Simulation summary

Q: What does r²SCAN-D4//ωB97X-D3(BJ) give for gaseous Bi(SH)3 (name: tris(sulfanyl)bismuth) (remark: not checked against measurements)?
A: The first vertical ionization energy is 8.68 eV, the AIE is 8.33 eV, the vertical EA is 0.86 eV, the electron affinity (adiabatic) is 1.58 eV and the vertical detachment energy of the anion is 2.75 eV.

Q: What does PBEsol ΔSCF on r²SCAN+rVV10 geometries give for a Cl atom (in ClHSi; bonded to Si) of reacted SiH2Cl2 (split into ClH2Si (on Co and Si) and Cl (on Co and Si)) on uncovered (111) face of CoSi2 with a terminal silicon–cobalt–silicon trilayer (coverage 0.91 per nm²) (remark: not checked against measurements; other products may be lower)?
A: The Cl 2p3/2 core-level shift (CLS) from Cl bound to Si in gas-phase SiH2Cl2 after conversion to the vacuum scale by adding the adsorbate-free surface's work function is -2.09 eV.

Task: estimate the ωB97M-V//ωB97X-D3(BJ) result for electron ionization of gaseous MgF(OH) with neutral loss of MgF to leave OH⁺ and 2 free electrons (remark: not checked against measurements).
Answer: thermochemical threshold at 0 K 17.63 eV

Task: estimate the PBEsol on r²SCAN geometries result for molybdenum diffusing by the vacancy mechanism in nickel monoaluminide (Pm-3m, #221) (on Al's site, paired with a vacancy of Al) (remark: not checked against measurements; activation energies built on it missed their lab check).
Answer: 3D migration barrier 2.31 eV and E_saddle,max (solute hops) − E_min (solute–vacancy pair) 2.31 eV

Task: estimate the HSE result for a Hf_{In} center in bixbyite indium sesquioxide (Ia-3, #206) (in its lowest form at each charge) (remark: not checked against measurements).
Answer: lowest of the three principal elastic dipole components, charge +1, Fermi level pinned to the VBM (positive = lattice dilation) -1.5 eV, median eigenvalue of Pij for q = +1 and EF = Ev (positive = lattice expansion) -1.2 eV and largest elastic dipole eigenvalue at charge +1, Fermi energy at the valence-band maximum (positive if the lattice expands) -0.8 eV

Task: estimate the HSE06 on r²SCAN geometries result for a Zn atom (bonded to 4 O; 3.92 Å from the defect) at an O vacancy holding one H (charge +1; as H on metal; the missing O was bonded to 2 Ga and 1 Zn; nearest metals Ga at 1.8 Å, Zn at 1.9 Å, Zn at 2.5 Å, Ga at 3.2 Å and Zn at 3.6 Å) in amorphous ternary oxide containing gallium and zinc in a mole ratio of 1 to 2 (remark: such values missed their lab check; a learned potential made the glass; includes a lasting rearrangement of the glass).
Answer: ⁶⁷Zn C_Q 27.7 MHz

Task: estimate the B2GP-PLYP-D3(BJ)//ωB97X-D3(BJ) result for the gas-phase dissociative ionization e⁻ + LaCl3(NCMe) → LaCl3⁺ + MeCN + 2 e⁻ (NCMe: acetonitrile) (remark: not checked against measurements).
Answer: thermochemical threshold at 0 K 11.34 eV

Task: estimate the RPBE//rev-vdW-DF2 result for Al(CH3)2 adsorbed on the (100) facet of RuAl with Al as the terminating layer (remark: the same calculation in rev-vdW-DF2 missed its lab check).
Answer: formation energy relative to Al(s), CH4(g) and H2(g) 1.46 eV

Task: estimate the ωB97M(2) with measured sublimation enthalpies result for the reaction Rh(CH2CHCH2)3(g) + 18 H2O(g) → Rh(s) + 9 CO2(g) + 51/2 H2(g) (remark: the same calculation in ωB97M-V missed its lab check).
Answer: 298 K reaction enthalpy 5.97 eV

Q: What does optB88-vdW//rev-vdW-DF2 give for the Si(CH3)(CHCH2)* fragmentation step giving SiCH3* + CH2CH* on an Cu(111) slab (remark: the same calculation in rev-vdW-DF2 missed its lab check; the saddle has no imaginary mode on a rigid slab; the top lies below the separated reactants or products)?
A: The activation energy from the adsorbed reactant is 0.69 eV.

Task: estimate the r²SCAN result for a Ga atom (with a share of the trapped electrons; neighbours O at 1.85, 1.90 and 1.93 Å; nearest metal In at 2.91 Å; 3.12 Å from the defect) at an O vacancy holding one H (charge -1; as H on metal; the missing O was bonded to 2 In and 1 Ga; nearest metals In at 1.9 Å, In at 2.5 Å, Ga at 3.1 Å, Ga at 3.7 Å and Ga at 3.8 Å) in InGaZnO4 in the amorphous state (remark: such values missed their lab check; a learned potential made the glass; it may ionize in a larger cell; metals trap two of the electrons, and in HSE06 such forms are almost never as stable as charge +1).
Answer: ⁷¹Ga NMR quadrupolar coupling parameter C_Q 12.3 MHz and EFG asymmetry parameter η 0.57

Q: What does r²SCAN-D4/SMD//B3LYP-D4 give for Ge–Ge bond scission by NH2O⁻ in water for the germanium model cluster Ge(GeH3)(OH)2–GeH3 (3 further explicit waters, etchant at 1 mol/L, associative path) (remark: this method missed its lab check; no saddle was found, so a constrained structure stands in for it)?
A: The first transition-state free energy referenced to the reactants at infinite separation (germanium–oxygen bond formation, 25 °C) is 13.2 kJ mol⁻¹.